GFN1-xTB (tight binding) run on Pb4 Se3 Te2 Zn1 [No. 166] (remark: without LO-TO splitting) finished: highest Γ-point phonon frequency = 181 cm-1